DFT results

Calculations on Ba3Ca2Mg7 (space group R-3m) with DFT-r2SCAN yield an interband ε2 (0.5 eV) of 97, an interband ε2 (0.75 eV) of 53, an interband ε2 (1 eV) of 32, an interband ε2 (1.25 eV) of 18, an interband ε2 (1.5 eV) of 12 and an interband ε2 (2 eV) of 9.1.
Calculations on C20H8F12N2O8Ru2 (space group P-1) with r2SCAN+rVV10 yield a bulk modulus of 14 GPa.